Calculated properties

amorphous In-Ga-Zn oxide (In:Ga:Zn = 1:1:2), O atom (bonded to 1 In, 1 Ga and 1 Zn; 3.13 Å from the defect) at interstitial H (charge -1; as H on metal; nearest metals Zn at 1.7 Å, In at 2.0 Å, In at 2.8 Å, Zn at 3.1 Å and Ga at 3.4 Å); r2SCAN (remark: not checked against measurements; a learned potential made the glass; usually not the lowest form at this charge; without the cell's charged background, about 0.2 eV higher per unit of positive charge; with the core hole its sign may differ); initial-state O 1s binding energy relative to the average for oxygen in the defect-free film -0.41 eV; defect-induced initial-state shift in the O 1s binding energy of the same atom -0.13 eV
a-InZnO (In:Zn = 1:2), O atom (bonded to 1 In and 3 Zn; 3.60 Å from the defect) at an O vacancy with one H 2.6 Å away (charge -1; as H on metal; the missing O was bonded to 2 In and 1 Zn; the metals nearest to the vacant site are Zn at 1.7 Å, In at 1.7 Å, In at 1.9 Å, In at 3.2 Å and Zn at 3.7 Å); r2SCAN (remark: not checked against measurements; a learned potential made the glass; metals trap two of the electrons, and in HSE06 such forms are almost never as stable as charge +1; without the cell's charged background, about 0.2 eV higher per unit of positive charge; with the core hole its sign may differ); initial-state O 1s binding energy relative to the average for oxygen in the defect-free film 0.26 eV; defect-induced initial-state shift in the O 1s binding energy of the same atom -0.16 eV
a-InGaO (In:Ga = 2:1), O atom (of a hydroxyl; neighbours Ga at 1.93 Å (which has 5 O), In at 2.34 Å (6 O), In at 2.40 Å (5 O); H at 0.984 Å; 0.98 Å from the defect) at interstitial H (charge -1; as a hydroxyl; nearest metals Ga at 2.4 Å, In at 2.5 Å, In at 2.7 Å, In at 2.9 Å and In at 3.0 Å); r2SCAN (remark: not checked against measurements; a learned potential made the glass; the structure isn't a minimum in HSE06; it may ionize in a larger cell; metals trap two of the electrons, and in HSE06 such forms are almost never as stable as charge +1; without the cell's charged background, about 0.2 eV higher per unit of positive charge; with the core hole its sign may differ); initial-state O 1s binding energy relative to the average for oxygen in the defect-free film 1.20 eV; defect-induced initial-state shift in the O 1s binding energy of the same atom 0.62 eV
a-InZnO (In:Zn = 5:1), O atom (bonded to 3 In; 2.37 Å from the defect) at an O vacancy holding two H (charge +2; as one H on metal and a hydroxyl; the missing O was bonded to 3 In; nearest metals In at 1.9 Å, In at 2.2 Å, In at 2.7 Å, In at 3.1 Å and In at 3.3 Å); r2SCAN (remark: not checked against measurements; a learned potential made the glass; without the cell's charged background, about 0.2 eV higher per unit of positive charge; with the core hole its sign may differ); initial-state O 1s binding energy relative to the average for oxygen in the defect-free film -0.35 eV; defect-induced initial-state shift in the O 1s binding energy of the same atom 0.07 eV
In-Ga-Zn oxide (amorphous, 1:4:1 metal atomic ratio), O atom (bonded to 1 In and 2 Ga; 3.55 Å from the defect) at an O vacancy with one H 2.6 Å away (charge -1; as H on metal; the missing O was bonded to 1 In and 2 Ga; the metals nearest to the vacant site are Ga at 1.4 Å, In at 1.9 Å, Ga at 2.1 Å, Zn at 3.1 Å and Ga at 3.4 Å); r2SCAN (remark: not checked against measurements; a learned potential made the glass; metals trap two of the electrons, and in HSE06 such forms are almost never as stable as charge +1; without the cell's charged background, about 0.2 eV higher per unit of positive charge; with the core hole its sign may differ); initial-state O 1s binding energy relative to the average for oxygen in the defect-free film -0.18 eV; defect-induced initial-state shift in the O 1s binding energy of the same atom -0.13 eV
amorphous In-Zn oxide (In:Zn = 1:3), O atom (bonded to 2 In and 1 Zn; 3.99 Å from the defect) at interstitial H (charge -1; as H on metal; nearest metals Zn at 1.6 Å, Zn at 2.4 Å, Zn at 2.4 Å, Zn at 2.7 Å and Zn at 3.2 Å); r2SCAN (remark: not checked against measurements; a learned potential made the glass; usually not the lowest form at this charge; includes a lasting rearrangement of the glass; without the cell's charged background, about 0.2 eV higher per unit of positive charge; with the core hole its sign may differ); initial-state O 1s binding energy relative to the average for oxygen in the defect-free film -0.41 eV; defect-induced initial-state shift in the O 1s binding energy of the same atom -0.09 eV
a-InGaZnO4 (cooling rate 3 K/ps), O atom (bonded to 1 In, 1 Ga and 1 Zn; 2.60 Å from the defect) at an O vacancy holding two H (charge 0; as two H on metals; the missing O was bonded to 2 In and 2 Zn; nearest metals In at 2.0 Å, Zn at 2.0 Å, Zn at 2.2 Å, In at 2.7 Å and Ga at 3.3 Å); r2SCAN (remark: not checked against measurements; a learned potential made the glass; with the core hole its sign may differ); initial-state O 1s binding energy relative to the average for oxygen in the defect-free film -0.32 eV; defect-induced initial-state shift in the O 1s binding energy of the same atom -0.03 eV
a-GaZnO (Ga:Zn = 2:1), O atom (bonded to 3 Ga; 3.23 Å from the defect) at an O vacancy (charge +2; the missing O was bonded to 3 Ga; nearest metals Ga at 1.7 Å, Ga at 1.9 Å, Ga at 2.5 Å, Ga at 3.3 Å and Zn at 3.3 Å); r2SCAN (remark: not checked against measurements; a learned potential made the glass; includes a lasting rearrangement of the glass; without the cell's charged background, about 0.2 eV higher per unit of positive charge; with the core hole its sign may differ); initial-state O 1s binding energy relative to the average for oxygen in the defect-free film -0.01 eV; defect-induced initial-state shift in the O 1s binding energy of the same atom -0.02 eV